First-principles data

When WO2(C2H4NO2)(OH)2⁻ (aq) (distorted octahedral, singlet, ligand bound by 1 O on N and 1 carbonyl O, protonated at amide N; ligand, in any protonation state: acetohydroxamate) is calculated with ωB97M-V/SMD//B3LYP-D4 with no outer waters, the Wiberg bond order from W to the ligand's O on N is 0.41, the Wiberg bond order from tungsten to the ligand's carbonyl O is 0.25, the lowest Wiberg bond index (WBI) among the tungsten–oxo bonds is 1.57, the maximum W–O(oxo) Wiberg bond index (WBI) is 1.60, the minimum W–OH Wiberg bond order is 0.68 and the W–OH Wiberg bond order (highest value) is 0.69.
We ran RPBE//rev-vdW-DF2 on splitting of Al(C2H5)F* into AlF* + C2H5* on the mixed aluminum/ruthenium-terminated RuAl(110) surface and found that its forward activation barrier from the adsorbed reactant is 0.28 eV.
When substitutional Ag at the Σ5(310)[001] symmetric tilt grain boundary in fcc Cu (one Ag atom per 0.20 nm² of boundary, pulled along its normal at 0 K with the lateral lattice held, 40-site bicrystal 3.6 Å across at its narrowest with boundaries 12 Å apart, strain counted from the clean bicrystal's length) is calculated with r²SCAN, the d(Cu–Cu) of the most-stretched pair at the stress maximum is 3.27 Å, the radius of the largest void at peak stress, measured to the nearest nucleus is 2.2 Å and the max. lateral slip, neighbouring atoms, at peak stress is 0.4 Å.
When the reaction Sn* + F* + C2H6(g) → Sn(C2H5)* + HF(g) at a top Sn atom (originally bonded to 5 O and 1 F) on rutile SnO2(110) fluorinated to a coverage of 9.3 F atoms/nm² (1.29 nm² cell) is calculated with rev-vdW-DF2//r2SCAN+rVV10 (remark: not checked against measurements; a state may be metastable; sensitive to the slab's thickness), the ΔE_rxn for the ligand-uptake step is 0.26 eV.
We ran HSE on Ni_Ga in zinc-blende GaAs (F-43m) (in its lowest form at each charge) and found that its formation enthalpy change ΔHf of the defect (q = -2, EF = E_VBM) at -1.5% hydrostatic volumetric strain is -27 meV, its change in defect formation energy at -2% biaxial strain in the (001) plane, most favorable orientation, charge state -2, Fermi level at the VBM is -222 meV and its ΔE_form (-1% strain, uniaxial stress ∥ [110], q = -2, EF at VBM, most stable orientation) is -142 meV.
We ran transition-state theory on r2SCAN+rVV10 on the reaction O-H* + SiH4 → O-SiH3* + H2 (first ligand exchange) on hydroxylated monoclinic HfO2(-111) surface bearing 2.3 terminal OH and 2.3 bridging OH per nm² (1.31 nm² cell) (remark: this method missed its lab check on barriers; the saddle may be that of another motion) and found that its log10 of the rate constant (s⁻¹) for reaction from the adsorbed state at 300 °C is 8.7 and its log10 of the rate constant (s⁻¹) for reaction from the adsorbed state at 400 °C is 9.3.
We ran r²SCAN on Y,V-codoped polar orthorhombic HfO2 (Pca2₁) with 3.12% Y and 3.12% V on the cation sites (stress-free, one quasi-random Hf30YVO64 cell, uniform polarization reversal with oxygen crossing the cation planes, through Pbcm) (remark: not checked against measurements) and found that its switching barrier Eb is 170.9 meV per formula unit, its ΔE between final and initial polarization states, E_final − E_initial, with dopants kept on their original sites is -0.4 meV per formula unit and its half the switched polarization along c is 73.5 μC/cm2.
We ran ωB97M-V//ωB97X-D3(BJ) on an intermediate of the gas-phase ligand exchange ReF6 + AlH(CH3)2 → ReHF5 + Al(CH3)2F (doublet, with both the old and the new bonds) (remark: not checked against measurements; strong spin-orbit coupling is left out) and found that its ΔH_298 with respect to the isolated reactants is -138.0 kJ mol⁻¹.
When yttrium diffusion via vacancies in NbSi2 (P6_222) (on Nb's site, paired with a vacancy of Nb) is calculated with r²SCAN, the QTAIM charge of Y in the ground-state configuration is 1.39 e, the Y magnetic moment in the lowest-energy configuration is 0 μ_B, the relaxation volume in the lowest-energy state is 7.1 Å³, the shortest Y–Si interatomic distance in the most stable configuration is 2.70 Å and the shortest Y–Nb interatomic distance in the most stable configuration is 3.23 Å.
When an added oxygen atom in amorphous Ni50Zr50 (mean over cells, without zero-point energy) is calculated with r²SCAN (remark: not checked against measurements; for H in metallic glasses such barriers are mostly above the measured ones; a learned potential made the glass), the activation energy Qp for permeation from gaseous triplet O2 on a per-atom basis is -3.63 eV.
When the *Ta(CH3O)5(NH2) + *H → *Ta(CH3O)4(NH2) + *CH3OH step over N-terminated ε-phase TaN(10-11) is calculated with harmonic transition-state theory on RPBE//rev-vdW-DF2 (remark: a bond is so stretched that an adsorbate may be little more than its pieces), the log10(k_rev/s⁻¹) at 300 °C, per site at unit coverages is -3.5.
We ran r2SCAN on HSE06 geometries on Al on C's site next to Al on C's site in C (Fd-3m) (charge +1, spin 1/2, about Cs symmetry, nucleus: Al with 9 C at 1.78 to 2.13 Å and 1 Al at 2.19 Å, part of the defect, 3.56 Å from the atom with the most spin) and found that its ²⁷Al CQ is 8.79 MHz and its Voronoi atomic spin population ρ is 0.004 electrons.